Computed values

Q: What does r2SCAN + transition-state theory give for H interstitial in amorphous In-Ga-Zn-O (In:Ga:Zn = 1:2:1) (N = 171 atoms, sample 8) (remark: a learned potential made the glass; not checked against measurements)?
A: The H/D diffusivity ratio, DH/DD, at 100 °C is 1.2, the H/D diffusivity ratio, DH/DD, at 200 °C is 1.2, the H/D diffusivity ratio, DH/DD, at 300 °C is 1.3 and the H/D diffusivity ratio, DH/DD, at 400 °C is 1.3.